Task: estimate the PBEsol result for hcp Al [P63/mmc].
Answer: density of states within about 0.2 eV of the Fermi level 0.430 states/eV per atom

Task: estimate the PBEsol result for a (100) slab of Nb₃V [Pmma] (9.6 Å film).
Answer: density of states within about 0.2 eV of the Fermi level 1.097 states/eV per atom